DFT results

1. InGaAl3P2As3 (space group Cm): PBE+D3(BJ) (remark: doubtful: it includes the strain energy of another functional's geometry) energy of mixing from Ga2Al3P2As3 and In2Al3P2As3 in the Cm structure 0.658 meV/atom